[MACE-MPA-0 (machine-learned potential)] Ir2AsPO8 (Imm2, no. 44): elastic Debye temperature θD = 374.9 K
[r2SCAN] SnPb4S2Te3 (Cm): average electron effective mass = 0.20 m0
[optB88-vdW] GaTa4Ge (I422, no. 97): calculated band gap Eg = 0.00 eV
[HSE06] GaHg2AgSe4 (I-42m, no. 121): calculated direct band gap = 0.561 eV, reciprocal of the direction-averaged inverse hole effective mass = 0.173 m0
[r2SCAN] InCoRuSc (F-43m, no. 216): calculated band gap Eg = 0.00 eV
[r2SCAN] CuGa3Bi2Te2 (P-4m2): frequency of the lowest Γ-point optical mode (negative values denote imaginary frequencies) = 33.26 cm^-1, lattice thermal conductivity at 300 K, averaged over x, y and z = 9.228 W m⁻¹ K⁻¹, in-plane (⊥ c) lattice thermal conductivity at 300 K = 10.18 W m⁻¹ K⁻¹, average lattice thermal conductivity of the isotopically pure crystal at 300 K = 9.356 W m⁻¹ K⁻¹
[HSE06] Al3Ga2P5 (I-4m2, no. 119): cell volume per atom = 20.5 Å³ per atom
[PET-MAD-S 1.6 (machine-learned potential)] AlGa3In2NP5 (Cm, no. 8): cell volume per atom = 20.3 Å³ per atom
[HSE06] CuZr4In (P4/mmm, no. 123): cell volume per atom = 21.2 Å³ per atom
[N12] Cs3FrBr4 (Cmmm, no. 65) (remark: without LO-TO splitting): ω_max(Γ) = 93 cm^-1
[r2SCAN+D3(BJ)] BaCO3 (C2/m, no. 12): enthalpy of formation = -2.47 eV/atom [expt.: BaCO3 (witherite, Pnma): formation enthalpy = -1213 kJ/mol]
[RS-DDH] Al5P4As (I-4, no. 82), at 1 GPa: calculated direct band gap = 2.616 eV